Calculated properties

PBEsol+DMFT gives Sb incorporated on the Si sublattice in diiron silicide [P-3m1] (doped with 8.33% antimony) a maximum dynamically screened moment of a d shell in the paramagnetic state of 2.342 Bohr magnetons and a largest instantaneous d-shell moment m_inst of 2.605 Bohr magnetons.
PBEsol+DMFT predicts that Cd incorporated on the Fe sublattice in FeCaSbO₅ [C2/c] (1/4 substitution) has a maximum dynamically screened moment of a d shell in the paramagnetic state of 4.662 Bohr magnetons and a largest instantaneous d-shell moment m_inst of 4.694 Bohr magnetons.
PBEsol+DMFT predicts that AlFe₃Sc₂ [P6₃/mmc] has a maximum dynamically screened moment of a d shell in the paramagnetic state of 1.196 Bohr magnetons and a largest instantaneous d-shell moment m_inst of 2.102 Bohr magnetons.
PBEsol+DMFT gives a neutral Mo-on-Pt antisite defect in PtCrMo₂N [P4/mmm] (cell size N_atoms = 30) a maximum dynamically screened moment of a d shell in the paramagnetic state of 2.177 Bohr magnetons and a largest instantaneous d-shell moment m_inst of 2.863 Bohr magnetons.
PBEsol+DMFT gives Ni substituting for Li (site 2 of 2) in Cs2Li3GaO4 [Ibam] (1 in 12) a maximum dynamically screened moment of a d shell in the paramagnetic state of 0.970 Bohr magnetons and a largest instantaneous d-shell moment m_inst of 1.027 Bohr magnetons.
PBEsol+DMFT gives Ru substituting for Mn in Heusler MnCo2Si [Fm-3m] (1 in 8) a maximum dynamically screened moment of a d shell in the paramagnetic state of 3.331 Bohr magnetons and a largest instantaneous d-shell moment m_inst of 3.527 Bohr magnetons.
PBEsol+DMFT gives Ag₂Co₃Rh [P1] a maximum dynamically screened moment of a d shell in the paramagnetic state of 1.277 Bohr magnetons, a largest instantaneous d-shell moment m_inst of 1.770 Bohr magnetons and a ratio of the quasiparticle effective mass to the band mass of 3.173.
PBEsol+DMFT predicts that the (101) surface of CrAl4 [I4/m] (12.1 Å film) has a maximum dynamically screened moment of a d shell in the paramagnetic state of 2.444 Bohr magnetons and a largest instantaneous d-shell moment m_inst of 3.014 Bohr magnetons.
PBEsol+DMFT gives Al₃CuCo₃Ag [P4mm] a maximum dynamically screened moment of a d shell in the paramagnetic state of 1.399 Bohr magnetons, a largest instantaneous d-shell moment m_inst of 1.770 Bohr magnetons and a ratio of the quasiparticle effective mass to the band mass of 3.492.
PBEsol+DMFT predicts that the neutral Al vacancy (site 2 of 3) in Al₂Co₃Ti [Cmmm] (cell size N_atoms = 36) has a maximum dynamically screened moment of a d shell in the paramagnetic state of 0.208 Bohr magnetons and a largest instantaneous d-shell moment m_inst of 1.588 Bohr magnetons.
PBEsol+DMFT gives a (0001)-oriented MnBa₃N₃ surface [P6₃/m] (5.4 Å thin film) a maximum dynamically screened moment of a d shell in the paramagnetic state of 0.928 Bohr magnetons, a largest instantaneous d-shell moment m_inst of 1.905 Bohr magnetons and a ratio of the quasiparticle effective mass to the band mass of 1.606.
PBEsol+DMFT predicts that Ni incorporated on the Pt sublattice in Pt₂B [P6₃/mmc] (1/16 substitution) has a maximum dynamically screened moment of a d shell in the paramagnetic state of 0.107 Bohr magnetons and a largest instantaneous d-shell moment m_inst of 1.020 Bohr magnetons.
PBEsol+DMFT gives a (110)-oriented Ga₂IrCr surface [Fm-3m] (6.4 Å thin film) a maximum dynamically screened moment of a d shell in the paramagnetic state of 3.875 Bohr magnetons and a largest instantaneous d-shell moment m_inst of 4.038 Bohr magnetons.
PBEsol+DMFT gives MoNb₂Se₄Te₂ [P3m1] a maximum dynamically screened moment of a d shell in the paramagnetic state of 0.320 Bohr magnetons and a largest instantaneous d-shell moment m_inst of 1.800 Bohr magnetons.
PBEsol+DMFT predicts that C incorporated on the S sublattice in 1T-niobium disulfide (doped with 5.56% carbon) has a maximum dynamically screened moment of a d shell in the paramagnetic state of 0.142 Bohr magnetons and a largest instantaneous d-shell moment m_inst of 1.673 Bohr magnetons.
PBEsol+DMFT predicts that VTaSi₂As₂ [P4mm] has a maximum dynamically screened moment of a d shell in the paramagnetic state of 0.125 Bohr magnetons and a largest instantaneous d-shell moment m_inst of 1.799 Bohr magnetons.
PBEsol+DMFT gives the neutral O vacancy (site 1 of 4) in Pb₃RuO₆ [Cmc2₁] (cell size N_atoms = 40) a maximum dynamically screened moment of a d shell in the paramagnetic state of 1.687 Bohr magnetons and a largest instantaneous d-shell moment m_inst of 2.146 Bohr magnetons.
PBEsol+DMFT predicts that titanium monoboride [Cmcm] has a maximum dynamically screened moment of a d shell in the paramagnetic state of 0.113 Bohr magnetons, a largest instantaneous d-shell moment m_inst of 1.573 Bohr magnetons and a ratio of the quasiparticle effective mass to the band mass of 1.141.
PBEsol+DMFT predicts that Mn incorporated on the W sublattice in W₂BaO₆ [C2/m] (1/8 substitution) has a maximum dynamically screened moment of a d shell in the paramagnetic state of 4.779 Bohr magnetons and a largest instantaneous d-shell moment m_inst of 4.802 Bohr magnetons.
PBEsol+DMFT gives Al₂TiLa₃O₉ [Cmmm] a maximum dynamically screened moment of a d shell in the paramagnetic state of 0.723 Bohr magnetons and a largest instantaneous d-shell moment m_inst of 1.345 Bohr magnetons.
PBEsol+DMFT gives Co incorporated on the Pt sublattice (next to 3 In and 9 Pt) in InPt₅ [P-62m] (doped with 6.67% cobalt) a maximum dynamically screened moment of a d shell in the paramagnetic state of 1.808 Bohr magnetons and a largest instantaneous d-shell moment m_inst of 1.958 Bohr magnetons.
PBEsol+DMFT predicts that PdK₂H₃Br [Amm2] has a maximum dynamically screened moment of a d shell in the paramagnetic state of 0.021 Bohr magnetons and a largest instantaneous d-shell moment m_inst of 0.688 Bohr magnetons.
PBEsol+DMFT gives Mn substituting for Pd in PdIn [Pm-3m] (1 in 16) a maximum dynamically screened moment of a d shell in the paramagnetic state of 3.508 Bohr magnetons and a largest instantaneous d-shell moment m_inst of 3.637 Bohr magnetons.
PBEsol+DMFT gives a sheet of O3-nickel dioxide (layer count 1) a maximum dynamically screened moment of a d shell in the paramagnetic state of 0.000 Bohr magnetons and a largest instantaneous d-shell moment m_inst of 1.190 Bohr magnetons.